Computed values

compound  space group  method  film extinction coefficient at 248 nm  refractive index n of the film at 248 nm
Sb<sub>3</sub>Te<sub>2</sub>  R-3m  r²SCAN+rVV10, with independent particles  1.94  0.89
SmPdHg  P-62m  r²SCAN+rVV10, with independent particles  1.98  1.47
GeSb3Se6  R3  r²SCAN, with independent particles  2.37  1.40
HfY<sub>3</sub>N<sub>4</sub>  Cmmm  r²SCAN, with independent particles  0.86  2.38
Ni<sub>2</sub>Ba<sub>2</sub>I  R-3m  r²SCAN, with independent particles  0.91  1.88
Ga<sub>4</sub>CuPt  P4/mmm  r²SCAN, with independent particles  2.04  1.21
Ni<sub>2</sub>Mn  I4<sub>1</sub>/amd  r²SCAN, with independent particles  2.29  1.54
TaRuO<sub>4</sub>  I4<sub>1</sub>md  r²SCAN, with independent particles  0.76  2.31
Ge2TeSe  Pm  r²SCAN+rVV10, with independent particles  2.41  1.33
calcite-type vanadium borate  -  r²SCAN+U with the gap of HSE06, with independent particles  0.05  2.25
AcIn5  P6/mmm  r²SCAN, with independent particles  2.51  0.78
VMn<sub>2</sub>O<sub>5</sub>  Pnma  r²SCAN+U with the gap of HSE06, with independent particles  0.74  2.57
CoFe<sub>7</sub>  Im-3m  r²SCAN, with independent particles  2.69  1.14
WNiSrBaO<sub>6</sub>  F-43m  r²SCAN+U with the gap of HSE06, with independent particles  0.38  3.09
W<sub>3</sub>Ni<sub>2</sub>MgO<sub>12</sub>  P2/c  r²SCAN+U with the gap of HSE06, with independent particles  0.58  3.07
rhombohedral Al4C3  R-3m  r²SCAN with the gap of HSE06, with independent particles  0.72  3.82
GaIr<sub>3</sub>U<sub>2</sub>  P6<sub>3</sub>/mmc  r²SCAN, with independent particles  2.58  1.98
Bi<sub>3</sub>OSe<sub>3</sub>  P6<sub>3</sub>/m  r²SCAN, with independent particles  2.30  0.95